Computed values

[LAK on r2SCAN geometries] low-density a-InGaZnO4 (ρ = 5.24 g/cm³), Ga atom (bonded to 4 O at 1.84 to 1.92 Å), no defects, quench #6 (remark: such values missed their lab check; a learned potential made the glass): C_Q (e²qQ/h) of ⁷¹Ga = 15.5 MHz